formula, space group, theory, static k value, experiment
ordered Sc0.5In0.5N, "I41/amd, #141", PBEsol, 46.0, -
CsRbS3, "Cmc21, #36", PBEsol, 7.3, -
alpha-thorium silicate, -, r2SCAN, 12.5, -
titanium orthosilicate, "Pmc21, #26", PBEsol, 5.2, "Ti0.5Si0.5O2 (alloy): static permittivity 23 (sol-gel film calcined at 600 C, 0.5 kHz to 13 MHz, approximate)"